Simulation summary

SiC in P63mc, biaxial ε∥ = +0.5%, (0001) plane by HSE06@PBE -> calculated minimum vertical band gap 4.133 eV; vs experiment: unstrained SiC (cubic, F-43m): smallest direct gap = 6.0 eV (300 K)
Mg2CdZnSe4 in Pm, uniaxial [100] strain of +2% by r2SCAN+D3(BJ) -> calculated minimum vertical band gap 2.092 eV